Simulation summary

With RPBE, we obtain for MoSi2-type Ti2Zn (110) [I4/mmm, tetragonal] (4.3-Å-thick slab) a WF of 3.12 eV.
With DFT-PBEsol, we obtain for a Sb atom occupying a Mg lattice site (SbMg) (next to 1 S and 3 Se) in Mg3SSeTe [P3m1, trigonal] (1/12 substitution) a lattice parameter along the a axis of 4.274 Å, a cell parameter along the c axis of 10.50 Å, a mean distance between the dopant and its 4 nearest neighbours of 2.843 Å and a per-atom volume change ΔV/V0 of 1.970 %.
Calculations on Si7Ge [P-43m, cubic] with DFT-PBE yield an average volume per atom of 20.9 Å³/atom.
With BLYP, we obtain for C40 tantalum digermanide (0001) (9.0-Å-thick slab) a WF of 3.99 eV.
With DFT-PBE, we obtain for a neutral P-site vacancy (VP) in CuAu-ordered Ga2PAs (32-site supercell, all Δμ = 0 relative to the elemental phases) (remark: doubtful: it includes the strain energy of another functional's geometry) a defect formation energy of 2.95 eV.
With MACE-MPA-0 (machine-learned potential), we obtain for the (001) surface of Co [Fm-3m] (3.5 Å film) an E_surf of 2.62 J m⁻². When Co (Fm-3m) is measured, the mean surface energy is 2.282 J/m² (high temperature, near melting point).
Calculations on Lu substituting for Sr in fluorite-type SrCl2 [Fm-3m] (1 in 16) with DFT-r2SCAN (remark: doubtful) yield a total spin moment per cell of 0.999 μ_B.
Calculations on ZrTiSi2 (010) [Pmn21, orthorhombic] (6.8-Å-thick slab) with DFT-r2SCAN yield a WF of 2.60 eV.
Calculations on an isolated sheet of InGaSe2 [P3m1, trigonal] (1 monolayer) with vdW-DF-C09 (remark: doubtful: it includes the strain energy of another functional's geometry) yield a formation energy per atom of -0.47 eV atom⁻¹.
With PET-OMat-S (machine-learned potential), we obtain for a neutral Si-site vacancy (VSi) (site 2 of 3) in SiSn [P3m1, trigonal] (24-atom simulation cell, Si-rich chemical potentials) a defect formation energy of 1.39 eV.
Calculations on Mg6Sb3As [Cm, monoclinic] with DFT-PBE yield a mean separation ⟨d⟩ between antimony and its 7 closest neighbors of 2.959 Å and a mean separation ⟨d⟩ between arsenic and its 7 closest neighbors of 2.863 Å.
Calculations on ilmenite-type nickel titanate (0001) (13.8-Å-thick slab) with DFT-PBE yield an ionization energy of 6.87 eV.
With DFT-PBE, we obtain for a film, in (110) orientation, of NiZn (~8 Å thick) a lattice parameter along the a axis of 3.279 Å, a unit-cell parameter b of 3.833 Å, an average distance from each atom to its closest neighbor of 2.489 Å and a vertical height h between the lowest and highest atoms of 5.960 Å.
Calculations on ZrTiS2 [P4mm, tetragonal] with DFT-PBEsol yield a formation energy per atom of -1.50 eV atom⁻¹.
With DFT-r2SCAN, we obtain for Pd2AuInSn [P3m1, trigonal] a lattice parameter along the a axis of 4.459 Å and a cell parameter along the c axis of 5.609 Å.
Calculations on Al2PAs (010) [Cm, monoclinic] (11.9-Å-thick slab) with DFT-PBEsol (remark: doubtful: it includes the strain energy of another functional's geometry) yield an E_surf of 0.89 J m⁻².